Relaxed structures from a DFT study of interstitial Ti at the 30° Shockley partial in Ge (Fd-3m)

They can include metastable forms and reference structures, such as a clean host or a free molecule. Learned potentials proposed many of the starting structures, and made any amorphous part.

The defect in the dipole's cell (Ge576Ti, charge +1, net moment 1 μB), relaxed in r2SCAN:
577
Lattice="21.4749 -19.7064 0.976 20.3655 19.7064 -0.8394 0 0 16.0607" pbc="T T T"
Ge 12.513 9.418 -0.346
Ge 28.771 10.253 -0.276
Ge 17.224 6.147 -0.168
Ge 26.495 6.961 -0.186
Ge 19.525 9.419 -0.154
Ge 26.472 9.411 -0.196
Ge 14.848 10.245 -0.231
Ge 14.873 12.722 -0.22
Ge 21.942 2.862 -0.055
Ge 17.279 3.689 -0.098
Ge 24.244 3.687 -0.079
Ge 24.189 6.141 -0.136
Ge 19.546 6.961 -0.137
Ge 21.845 10.235 -0.147
Ge 21.852 12.693 -0.117
Ge 17.215 13.528 -0.137
Ge 24.168 13.513 -0.142
Ge 17.278 15.992 -0.058
Ge 24.205 15.97 -0.074
Ge 19.622 16.816 -0.024
Ge 19.745 -0.414 0.084
Ge 15.199 0.406 0.071
Ge 22.044 0.407 0.062
Ge 12.935 -0.428 0.153
Ge 12.966 -2.898 0.287
Ge 26.864 -2.857 0.282
Ge 29.319 -6.954 0.42
Ge 10.745 -6.3 0.464
Ge 31.664 -6.119 0.516
Ge 10.738 -3.894 0.461
Ge 31.656 -3.625 0.453
Ge 8.409 -7.022 0.587
Ge 6.141 -2.896 0.704
Ge 34.039 -2.788 0.809
Ge 6.206 -0.411 0.881
Ge 3.951 0.429 0.981
Ge 41.309 -0.419 1.119
Ge 39.034 0.438 1.184
Ge 4.236 2.887 1.207
Ge 34.268 -0.319 1.347
Ge 6.605 3.686 1.283
Ge 6.648 6.153 1.368
Ge 34.559 3.834 1.552
Ge 34.58 6.259 1.573
Ge 8.997 6.937 1.577
Ge 11.345 10.263 1.632
Ge 32.263 3.027 1.742
Ge 13.713 6.135 1.741
Ge 29.957 7.014 1.682
Ge 29.942 9.453 1.701
Ge 9.601 -0.653 1.795
Ge 11.436 2.809 1.752
Ge 13.755 3.67 1.829
Ge 27.668 6.154 1.809
Ge 16.039 6.963 1.82
Ge 16.027 9.43 1.792
Ge 18.356 10.242 1.847
Ge 25.314 10.226 1.821
Ge 25.313 12.676 1.846
Ge 18.459 2.864 1.934
Ge 25.416 2.869 1.93
Ge 20.771 3.683 1.941
Ge 27.711 3.698 1.867
Ge 20.713 6.139 1.88
Ge 23.026 6.956 1.872
Ge 23.003 9.41 1.858
Ge 18.371 12.705 1.876
Ge 20.7 13.52 1.899
Ge 30.101 -0.38 2.032
Ge 25.545 0.415 2.026
Ge 20.752 15.978 1.975
Ge 23.076 16.807 1.958
Ge 16.286 -0.417 2.132
Ge 23.247 -0.415 2.061
Ge 11.75 0.383 2.134
Ge 18.586 0.411 2.089
Ge 18.783 -16.796 2.21
Ge 21.103 -15.974 2.183
Ge 21.057 -3.686 2.208
Ge 16.416 -2.872 2.224
Ge 23.367 -2.868 2.212
Ge 21.145 -13.516 2.254
Ge 16.531 -12.665 2.32
Ge 23.47 -12.703 2.267
Ge 16.526 -10.219 2.341
Ge 23.48 -10.241 2.297
Ge 18.837 -9.407 2.297
Ge 25.809 -9.431 2.342
Ge 18.809 -6.956 2.282
Ge 25.792 -6.968 2.319
Ge 14.169 -6.16 2.349
Ge 21.121 -6.141 2.268
Ge 14.124 -3.707 2.292
Ge 28.083 -3.683 2.312
Ge 28.121 -6.149 2.399
Ge 9.58 -3.009 2.435
Ge 30.401 -2.808 2.382
Ge 32.243 0.67 2.379
Ge 30.49 -10.283 2.505
Ge 11.894 -9.454 2.465
Ge 11.878 -7.016 2.485
Ge 32.843 -6.957 2.564
Ge 7.254 -6.219 2.615
Ge 7.276 -3.78 2.657
Ge 35.184 -6.148 2.751
Ge 35.24 -3.672 2.834
Ge 7.58 0.374 2.804
Ge 37.614 -2.878 2.934
Ge 2.838 -0.426 2.982
Ge 0.558 0.422 3.046
Ge 37.9 -0.422 3.174
Ge 35.643 0.414 3.299
Ge 7.802 2.822 3.272
Ge 35.703 2.904 3.474
Ge 10.176 6.078 3.62
Ge 33.423 7.041 3.596
Ge 10.173 3.582 3.684
Ge 31.098 3.899 3.715
Ge 31.091 6.304 3.706
Ge 12.511 6.935 3.72
Ge 12.515 9.419 3.669
Ge 28.788 10.237 3.741
Ge 17.219 6.14 3.844
Ge 26.507 6.966 3.826
Ge 26.478 9.417 3.818
Ge 14.848 10.247 3.784
Ge 14.87 12.724 3.804
Ge 14.951 2.854 3.881
Ge 28.872 2.896 3.874
Ge 17.273 3.68 3.919
Ge 24.253 3.687 3.936
Ge 24.2 6.141 3.878
Ge 19.541 6.958 3.878
Ge 19.524 9.418 3.858
Ge 21.845 10.235 3.867
Ge 21.858 12.694 3.895
Ge 17.212 13.523 3.888
Ge 24.177 13.512 3.871
Ge 24.225 15.972 3.935
Ge 28.904 0.425 4.009
Ge 21.95 2.865 3.96
Ge 17.266 15.984 3.973
Ge 19.605 16.812 3.997
Ge 19.792 -0.409 4.088
Ge 26.64 -0.412 4.082
Ge 15.075 0.403 4.121
Ge 22.09 0.412 4.066
Ge 22.229 -16.812 4.181
Ge 17.642 -15.966 4.239
Ge 24.567 -15.985 4.2
Ge 17.586 -3.689 4.232
Ge 24.552 -3.696 4.237
Ge 19.886 -2.864 4.202
Ge 12.768 -0.454 4.232
Ge 17.674 -13.51 4.305
Ge 24.622 -13.524 4.278
Ge 19.99 -12.694 4.271
Ge 26.961 -12.716 4.341
Ge 19.992 -10.236 4.3
Ge 22.312 -9.423 4.3
Ge 15.341 -6.962 4.346
Ge 22.286 -6.965 4.283
Ge 24.608 -6.153 4.309
Ge 17.646 -6.142 4.29
Ge 12.968 -2.901 4.31
Ge 26.866 -2.861 4.275
Ge 13.063 -10.241 4.45
Ge 26.983 -10.246 4.363
Ge 15.365 -9.41 4.359
Ge 29.328 -6.953 4.431
Ge 29.322 -9.437 4.482
Ge 10.697 -6.17 4.49
Ge 31.666 -6.099 4.524
Ge 10.68 -3.708 4.494
Ge 31.68 -3.606 4.451
Ge 8.405 -7.022 4.605
Ge 6.185 -2.927 4.71
Ge 34.064 -2.841 4.841
Ge 6.404 -0.461 4.826
Ge 4.104 0.407 4.944
Ge 32.312 0.648 4.944
Ge 41.232 -0.423 5.173
Ge 38.949 0.424 5.249
Ge 4.259 2.876 5.21
Ge 34.446 -0.416 5.273
Ge 6.619 3.677 5.278
Ge 6.657 6.147 5.372
Ge 34.588 3.785 5.503
Ge 32.293 2.998 5.618
Ge 34.593 6.223 5.565
Ge 9.002 6.934 5.586
Ge 11.342 10.264 5.645
Ge 29.941 9.457 5.748
Ge 11.404 2.791 5.781
Ge 13.737 3.65 5.849
Ge 13.702 6.12 5.76
Ge 27.661 6.16 5.835
Ge 16.033 6.948 5.833
Ge 29.952 7.02 5.754
Ge 16.028 9.413 5.8
Ge 25.313 10.222 5.838
Ge 30.265 -0.365 5.93
Ge 18.464 2.867 5.948
Ge 27.705 3.706 5.878
Ge 20.716 6.141 5.893
Ge 23.029 6.956 5.884
Ge 23.001 9.409 5.872
Ge 18.357 10.232 5.862
Ge 18.377 12.694 5.889
Ge 25.306 12.671 5.868
Ge 20.705 13.516 5.911
Ge 25.413 2.87 5.954
Ge 20.775 3.685 5.955
Ge 20.761 15.975 5.981
Ge 23.087 16.807 5.962
Ge 16.326 -0.417 6.1
Ge 23.224 -0.416 6.108
Ge 18.616 0.414 6.074
Ge 25.514 0.415 6.086
Ge 18.759 -16.809 6.228
Ge 21.084 -15.98 6.202
Ge 21.054 -3.689 6.22
Ge 16.422 -2.872 6.232
Ge 23.362 -2.871 6.22
Ge 21.134 -13.521 6.272
Ge 16.532 -12.674 6.326
Ge 23.46 -12.701 6.284
Ge 23.477 -10.24 6.312
Ge 18.835 -9.413 6.312
Ge 18.805 -6.959 6.299
Ge 25.797 -6.963 6.331
Ge 21.117 -6.144 6.283
Ge 14.131 -3.709 6.315
Ge 28.087 -3.667 6.312
Ge 11.574 0.356 6.256
Ge 16.524 -10.226 6.354
Ge 25.808 -9.429 6.357
Ge 14.175 -6.161 6.359
Ge 28.128 -6.138 6.404
Ge 30.418 -2.805 6.369
Ge 30.491 -10.287 6.518
Ge 11.892 -9.451 6.459
Ge 11.882 -7.017 6.452
Ge 32.833 -6.956 6.575
Ge 7.246 -6.226 6.638
Ge 9.546 -2.999 6.585
Ge 7.252 -3.789 6.707
Ge 35.177 -6.163 6.784
Ge 35.225 -3.692 6.855
Ge 2.902 -0.425 6.936
Ge 7.392 0.41 6.928
Ge 37.585 -2.882 6.965
Ge 0.617 0.418 7.011
Ge 37.753 -0.415 7.24
Ge 9.529 -0.647 7.26
Ge 7.765 2.843 7.306
Ge 35.457 0.452 7.374
Ge 35.66 2.92 7.497
Ge 10.165 6.078 7.639
Ge 33.434 7.016 7.597
Ge 10.154 3.586 7.706
Ge 31.16 3.699 7.71
Ge 31.143 6.164 7.712
Ge 12.504 6.93 7.735
Ge 12.511 9.411 7.679
Ge 26.495 6.96 7.848
Ge 26.472 9.41 7.837
Ge 14.853 10.216 7.795
Ge 28.771 10.252 7.76
Ge 14.883 12.68 7.804
Ge 14.965 2.854 7.893
Ge 28.871 2.893 7.881
Ge 17.279 3.69 7.933
Ge 17.224 6.149 7.861
Ge 24.189 6.14 7.897
Ge 19.546 6.962 7.894
Ge 19.524 9.42 7.877
Ge 21.844 10.235 7.884
Ge 21.85 12.694 7.914
Ge 17.217 13.513 7.898
Ge 24.167 13.512 7.889
Ge 29.073 0.446 7.955
Ge 21.945 2.862 7.978
Ge 24.248 3.687 7.954
Ge 17.284 15.975 7.974
Ge 24.202 15.969 7.956
Ge 19.623 16.809 8.005
Ge 19.75 -0.413 8.118
Ge 26.765 -0.413 8.062
Ge 15.199 0.407 8.102
Ge 22.051 0.407 8.097
Ge 22.238 -16.816 8.185
Ge 24.575 -15.991 8.202
Ge 17.581 -3.689 8.249
Ge 24.544 -3.693 8.242
Ge 19.883 -2.868 8.218
Ge 12.934 -0.427 8.184
Ge 17.619 -15.977 8.257
Ge 17.661 -13.518 8.32
Ge 24.624 -13.53 8.284
Ge 19.98 -12.7 8.288
Ge 26.964 -12.728 8.349
Ge 19.989 -10.242 8.314
Ge 22.308 -9.425 8.315
Ge 22.288 -6.967 8.296
Ge 24.608 -6.152 8.318
Ge 17.636 -6.144 8.306
Ge 12.966 -2.897 8.319
Ge 26.859 -2.868 8.27
Ge 26.98 -10.257 8.374
Ge 15.359 -9.422 8.373
Ge 15.33 -6.972 8.364
Ge 29.317 -6.96 8.441
Ge 13.05 -10.242 8.458
Ge 29.318 -9.444 8.494
Ge 10.743 -6.297 8.498
Ge 31.652 -6.106 8.539
Ge 10.737 -3.892 8.494
Ge 31.642 -3.611 8.457
Ge 8.408 -7.023 8.621
Ge 6.139 -2.896 8.735
Ge 34.015 -2.839 8.842
Ge 6.203 -0.411 8.91
Ge 3.947 0.426 9.009
Ge 41.3 -0.426 9.144
Ge 39.019 0.423 9.202
Ge 4.232 2.883 9.236
Ge 6.601 3.682 9.313
Ge 34.287 -0.41 9.393
Ge 6.643 6.148 9.397
Ge 34.571 3.768 9.553
Ge 34.587 6.21 9.586
Ge 8.993 6.929 9.605
Ge 29.962 7.005 9.718
Ge 29.945 9.447 9.736
Ge 11.339 10.249 9.657
Ge 9.599 -0.652 9.826
Ge 11.434 2.81 9.782
Ge 32.27 2.99 9.765
Ge 13.712 6.135 9.771
Ge 27.671 6.152 9.845
Ge 16.028 9.424 9.827
Ge 13.754 3.67 9.859
Ge 27.718 3.696 9.901
Ge 20.712 6.139 9.912
Ge 16.039 6.959 9.853
Ge 23.025 6.956 9.904
Ge 23.001 9.411 9.889
Ge 18.356 10.24 9.882
Ge 25.313 10.226 9.853
Ge 18.372 12.702 9.913
Ge 25.312 12.677 9.877
Ge 20.699 13.519 9.932
Ge 30.106 -0.407 10.046
Ge 18.458 2.866 9.966
Ge 25.423 2.867 9.962
Ge 20.771 3.683 9.972
Ge 20.75 15.978 10.009
Ge 23.073 16.807 9.989
Ge 23.262 -0.416 10.096
Ge 18.586 0.411 10.12
Ge 25.568 0.413 10.056
Ge 18.77 -16.811 10.231
Ge 21.091 -15.983 10.208
Ge 21.059 -3.688 10.235
Ge 23.37 -2.871 10.233
Ge 16.286 -0.417 10.163
Ge 11.748 0.384 10.164
Ge 21.136 -13.525 10.282
Ge 16.527 -12.681 10.345
Ge 23.462 -12.711 10.295
Ge 23.472 -10.251 10.324
Ge 18.834 -9.415 10.325
Ge 18.808 -6.961 10.31
Ge 25.78 -6.98 10.343
Ge 21.12 -6.144 10.296
Ge 14.125 -3.707 10.323
Ge 28.038 -3.702 10.31
Ge 16.418 -2.872 10.254
Ge 16.523 -10.231 10.368
Ge 25.8 -9.443 10.369
Ge 14.169 -6.161 10.38
Ge 28.105 -6.166 10.417
Ge 30.34 -2.846 10.366
Ge 32.268 0.618 10.367
Ge 30.483 -10.294 10.532
Ge 11.894 -9.456 10.495
Ge 11.879 -7.017 10.515
Ge 9.578 -3.007 10.467
Ge 32.823 -6.974 10.584
Ge 7.253 -6.217 10.646
Ge 7.274 -3.778 10.688
Ge 35.283 -3.769 10.746
Ge 35.188 -6.224 10.777
Ge 7.578 0.374 10.834
Ge 37.626 -2.892 10.974
Ge 2.832 -0.427 11.012
Ge 0.548 0.417 11.074
Ge 37.917 -0.432 11.212
Ge 35.66 0.397 11.324
Ge 7.8 2.822 11.303
Ge 35.71 2.891 11.511
Ge 33.433 7.02 11.61
Ge 10.172 3.581 11.715
Ge 31.119 3.869 11.747
Ge 10.174 6.077 11.651
Ge 31.103 6.282 11.737
Ge 12.512 9.416 11.698
Ge 12.51 6.932 11.751
Ge 26.478 9.417 11.849
Ge 14.848 10.238 11.823
Ge 28.787 10.237 11.77
Ge 14.872 12.713 11.847
Ge 14.949 2.855 11.912
Ge 28.885 2.889 11.911
Ge 17.217 6.141 11.879
Ge 24.2 6.14 11.909
Ge 19.54 6.958 11.91
Ge 26.506 6.966 11.858
Ge 19.523 9.417 11.891
Ge 21.844 10.236 11.899
Ge 21.858 12.695 11.927
Ge 17.211 13.523 11.926
Ge 24.177 13.514 11.902
Ge 28.948 0.413 12.035
Ge 21.951 2.864 11.99
Ge 17.271 3.681 11.951
Ge 24.254 3.685 11.965
Ge 17.265 15.987 12.019
Ge 24.224 15.973 11.966
Ge 19.605 16.814 12.034
Ge 19.794 -0.411 12.117
Ge 26.665 -0.411 12.123
Ge 22.093 0.41 12.094
Ge 22.22 -16.818 12.208
Ge 24.558 -15.994 12.229
Ge 19.891 -2.866 12.232
Ge 15.074 0.403 12.151
Ge 17.645 -15.97 12.266
Ge 17.673 -13.513 12.333
Ge 24.611 -13.535 12.306
Ge 19.989 -12.697 12.301
Ge 19.99 -10.239 12.33
Ge 22.31 -9.426 12.33
Ge 22.284 -6.968 12.313
Ge 24.606 -6.158 12.337
Ge 17.647 -6.144 12.318
Ge 17.589 -3.691 12.262
Ge 24.538 -3.7 12.267
Ge 12.968 -2.901 12.34
Ge 26.849 -2.864 12.28
Ge 12.766 -0.454 12.263
Ge 26.948 -12.734 12.37
Ge 26.963 -10.27 12.391
Ge 15.366 -9.415 12.385
Ge 15.342 -6.966 12.375
Ge 31.587 -3.733 12.367
Ge 13.067 -10.256 12.47
Ge 29.298 -9.476 12.511
Ge 29.286 -7.004 12.451
Ge 10.697 -6.17 12.519
Ge 10.68 -3.708 12.524
Ge 8.405 -7.021 12.635
Ge 31.613 -6.188 12.559
Ge 34.043 -2.99 12.664
Ge 6.183 -2.926 12.74
Ge 6.402 -0.46 12.856
Ge 32.381 0.637 12.93
Ge 4.101 0.407 12.974
Ge 41.235 -0.421 13.211
Ge 4.256 2.876 13.24
Ge 38.955 0.434 13.289
Ge 6.617 3.675 13.309
Ge 34.614 -0.316 13.424
Ge 6.654 6.144 13.402
Ge 34.604 3.788 13.546
Ge 34.594 6.228 13.592
Ge 9 6.93 13.618
Ge 32.309 2.984 13.671
Ge 11.341 10.255 13.676
Ge 11.403 2.792 13.812
Ge 13.701 6.123 13.792
Ge 29.955 7.016 13.777
Ge 16.026 9.418 13.841
Ge 29.943 9.454 13.773
Ge 13.737 3.652 13.88
Ge 27.707 3.701 13.907
Ge 20.715 6.14 13.923
Ge 27.664 6.156 13.863
Ge 16.032 6.951 13.869
Ge 23.028 6.955 13.914
Ge 23.001 9.409 13.902
Ge 18.356 10.233 13.895
Ge 25.312 10.223 13.867
Ge 18.379 12.695 13.924
Ge 25.306 12.673 13.898
Ge 20.705 13.518 13.943
Ge 30.302 -0.37 13.995
Ge 18.463 2.866 13.978
Ge 25.414 2.869 13.983
Ge 20.773 3.684 13.984
Ge 20.762 15.978 14.016
Ge 23.088 16.809 13.995
Ge 16.324 -0.419 14.128
Ge 23.223 -0.417 14.136
Ge 18.614 0.412 14.101
Ge 25.515 0.413 14.114
Ge 21.089 -15.975 14.233
Ge 18.763 -16.797 14.259
Ge 21.136 -13.516 14.303
Ge 23.462 -12.701 14.315
Ge 23.475 -10.24 14.343
Ge 18.838 -9.411 14.343
Ge 18.806 -6.958 14.33
Ge 21.119 -6.144 14.315
Ge 14.131 -3.71 14.344
Ge 21.057 -3.688 14.254
Ge 28.003 -3.689 14.347
Ge 16.422 -2.874 14.261
Ge 23.367 -2.87 14.257
Ge 30.354 -2.934 14.336
Ti 32.749 -1.802 14.324
Ge 11.574 0.357 14.287
Ge 16.536 -12.671 14.355
Ge 16.525 -10.223 14.383
Ge 25.806 -9.434 14.388
Ge 25.787 -6.967 14.364
Ge 14.175 -6.163 14.387
Ge 28.125 -6.161 14.434
Ge 30.485 -10.291 14.549
Ge 11.895 -9.458 14.481
Ge 11.883 -7.022 14.477
Ge 32.827 -6.967 14.606
Ge 9.546 -2.999 14.615
Ge 7.246 -6.223 14.666
Ge 7.252 -3.787 14.736
Ge 35.162 -6.142 14.807
Ge 35.225 -3.659 14.849
Ge 37.577 -2.844 15
Ge 2.905 -0.424 14.969
Ge 0.624 0.423 15.045
Ge 7.392 0.411 14.959
Ge 9.53 -0.647 15.289
Ge 37.755 -0.374 15.289
Ge 7.765 2.844 15.337
Ge 35.512 0.642 15.48
Ge 35.704 3.063 15.582
Ge 33.434 7.023 15.625
Ge 10.154 3.588 15.738
Ge 31.155 3.704 15.746
Ge 10.166 6.081 15.671
Ge 31.142 6.17 15.737
Ge 12.505 6.935 15.767
Ge 14.965 2.854 15.923
Ge 28.87 2.887 15.91
Ge 29.063 0.434 16.005
Ge 26.75 -0.409 16.097
Ge 22.241 -16.811 16.217
Ge 24.579 -15.987 16.233
Ge 19.883 -2.868 16.249
Ge 17.666 -15.92 16.296
Ge 24.627 -13.526 16.315
Ge 19.999 -12.675 16.321
Ge 20 -10.223 16.347
Ge 22.318 -9.414 16.348
Ge 22.293 -6.958 16.329
Ge 17.636 -6.144 16.336
Ge 17.58 -3.689 16.279
Ge 24.547 -3.689 16.287
Ge 17.684 -13.476 16.354
Ge 26.967 -12.725 16.381
Ge 26.983 -10.253 16.407
Ge 15.36 -9.421 16.403
Ge 15.33 -6.971 16.393
Ge 24.614 -6.147 16.356
Ge 13.048 -10.236 16.486
Ge 29.321 -9.44 16.527
